Computed values

Compound	Case	Method	Remark	Ground-state Bader charge of W [e]	W Bader charge (core-hole state, incl. hole charge) [e]	Full span of initial-state W 4f7/2 XPS shifts within the set of like atoms (highest − lowest) [eV]
pristine W(110)	surface W atom (bonded to 10 W, and to W and Cl of the adsorbate; level with the adsorbate-free surface's top heavy atom; one of 2 alike) beside reacted WCl5 (split into Cl3W (on W) and 2 × Cl (on W)), coverage 0.88 per nm²	r2SCAN on r2SCAN+rVV10 geometries	other products may be lower	0.09	-0.52	0.26